Calculated properties

We ran r2SCAN+U on MnRb3F7 [P4/mbm, #127] (remark: the magnetic order is undecided) and found that its maximum local magnetic moment is 2.50 μB, its spontaneous magnetization is 0.19 T and its energy by which FM order is favored over the best competing order is 0.0 meV per magnetic atom.

When CuYbAs [P63/mmc, #194] is calculated with r2SCAN meta-GGA, the calculated density is 9.06 g/cm^3, the energy above the lowest-energy combination of other phases is -17 meV/atom, the cohesive energy per atom is 3.89 eV atom⁻¹ and the DOS(E_F) is 0.29 per eV per atom.

We ran r2SCAN meta-GGA on YFe2Co3 [P6/mmm] and found that its maximum local magnetic moment is 2.82 μB, its spontaneous magnetization is 1.32 T, its magnitude of the spin polarization at the Fermi level is 48 % and its energy by which FM order is favored over the best competing order is 252 meV per magnetic atom.

When Tc2V3F15 [Cc, #9] is calculated with r2SCAN+U, the calculated density is 4.00 g/cm^3.